Computed values

With ωB97M-V//ωB97X-D3(BJ), we obtain for the gas-phase dissociation ZnMe(hmds)⁺ → Zn(hmds) + CH3⁺ (hmds: bis(trimethylsilyl)amido) (remark: not checked against measurements) a dissociation energy at 0 K of 5.11 eV.

Calculations on manganese replacing zinc in OZn (charge +1, spin 2, about Cs symmetry, nucleus: Zn with 4 O at 1.95 to 2.00 Å, 3.28 Å from the atom with the most spin) with r2SCAN on HSE06 geometries yield a quadrupole coupling eQVzz/h of ⁶⁷Zn of 10.9 MHz and a net spin on the atom (in its Voronoi cell) of 0.006 electrons.

Calculations on the reaction [CH3O3S]* + HfCp(NMe2)3 → NMe2* + [CH3O3S]Hf(C5H5)(NMe2)2 (HfCp(NMe2)3 = (cyclopentadienyl)tris(dimethylamido)hafnium) at a full inhibitor layer of methanesulfonic acid (bound by MeSO3H + OH* → CH3SO3* + H2O; 3.4 per nm²), less one molecule per cell, on amorphous SiO2 film surface with an areal OH density of 4.1/nm² (supercell area of 1.45 nm²) with r2SCAN+rVV10 (remark: not checked against measurements; one patch of a glass that a learned potential made; the slab has a lower form) yield a transition-state energy (relative to the separated reactants) of -0.10 eV, an activation barrier (from the adsorbed state) of 0.66 eV, a reaction energy (from the separated reactants to the adsorbed products) of -1.30 eV and a reaction energy (from the separated reactants to the separated products) of -0.72 eV.

With dielectric-dependent range-separated hybrid r2SCAN, we obtain for substitutional Ge on the S site in freestanding 1T-HfS2 monolayer (remark: a further charge may be stable) a most stable charge with Fermi level in mid gap of 2 e, a highest stable charge of 2 e and a lowest stable charge of -2 e.

With optB88-vdW//rev-vdW-DF2, we obtain for CHCHCHCCHCH(ads) → CHCHCHC(ads) + C2H2(ads) on Ru(10-11) (remark: not checked against measurements) a reaction energy (each species adsorbed separately) of -0.50 eV.

Calculations on gaseous Zn(NCO) (name: (isocyanato)zinc) with ωB97M-V//ωB97X-D3(BJ) yield a Zn 4s share of the extra electron's orbital in the relaxed anion of 77 %, a N 2p share of the extra electron's orbital in the relaxed anion of 8 %, a N 2s share of the extra electron's orbital in the relaxed anion of 5 %, a share of the extra electron's orbital in the relaxed anion that lies outside the free atoms' occupied shells of 7 % and a root-mean-square radius of the extra electron's orbital in the relaxed anion of 2.0 Å.

With r2SCAN-D4//PBE0-D3(BJ), we obtain for the gas-phase reaction InH2(NEt2) → InH + HNEt2 (remark: not checked against measurements) a reaction enthalpy at 298 K of 29.4 kJ/mol.

With r2SCAN+rVV10, we obtain for a slab model of the monoclinic HfO2 (100) surface (P21/c, free-standing, 6 cation layers) (p(2×1) cell, clean slab) (remark: not checked against measurements) a spacing between cation layers 1 and 2 (counted from the surface, mean of both faces) of 2.189 Å, a spacing between cation layers 2 and 3 (counted from the surface, mean of both faces) of 2.786 Å and a spacing between cation layers 3 and 4 (counted from the surface, mean of both faces) of 2.233 Å.

Calculations on the gas-phase reaction TaF5 + HCOOH → Ta(HCOO)F4 + HF with transition-state theory with Eckart tunneling on PBE0-D3(BJ)//ωB97X-D3(BJ) (remark: the same calculation in ωB97M-V missed its lab check on rates; overstated, as the saddle lies below the reactants) yield a log10 of the rate constant in cm³ molecule⁻¹ s⁻¹ (100 °C, high-pressure limit) of -14.8, a log10 of the rate constant in cm³ molecule⁻¹ s⁻¹ (200 °C, high-pressure limit) of -14.8, a log10 of the rate constant in cm³ molecule⁻¹ s⁻¹ (300 °C, high-pressure limit) of -14.7 and a log10 of the rate constant in cm³ molecule⁻¹ s⁻¹ (400 °C, high-pressure limit) of -14.6.

Calculations on C40 Ge2Ta (relaxed using the r2SCAN functional) with PBEsol yield a ballistic conductance per area (across the (0001) plane) of 0.396 ×10¹⁵ S/m², a ballistic conductance per area (across the (10-10) plane) of 0.434 ×10¹⁵ S/m², a ballistic conductance per area (across the (11-20) plane) of 0.449 ×10¹⁵ S/m² and a ballistic conductance per area (across the (10-11) plane) of 0.441 ×10¹⁵ S/m².

With r2SCAN+rVV10, we obtain for wurtzite Ga0.75Sc0.25N doped with 8.33% La on the cation sites (stress-free, Ga32Sc12La4N48 SQS supercell, one configuration) a mean Born effective charge of N (perpendicular to c) of -2.91 e and a mean Born effective charge of N (along c) of -3.04 e.

Calculations on nitrogen atoms inserted at random interstitial positions in NiSi (No. 62) (12.0 defects per 100 lattice sites) with PBEsol (remark: a cell changed shape, which a film might not allow) yield a shortest distance from N to the nearest N of 2.83 Å, a shortest distance from N to the nearest Ni of 1.86 Å, a shortest distance from N to the nearest Si of 1.71 Å, a shortest distance from Ni to the nearest Ni of 2.46 Å, a shortest distance from Ni to the nearest Si of 2.16 Å and a shortest distance from Si to the nearest Si of 2.47 Å.